Simulation summary

compound & symmetry & functional & G [GPa] & Young's modulus E [GPa] \\
\hline
Ca3SnTe4 & Pm-3m & r2SCAN+rVV10 & 27 & 66 \\
Li2GeSe3 & Cc & r2SCAN+rVV10 & 13 & 34 \\
molybdic oxide & Ama2 & r2SCAN+rVV10 & 50 & 119 \\
TiVSi4 & F222 & DFT-r2SCAN & 134 & 317 \\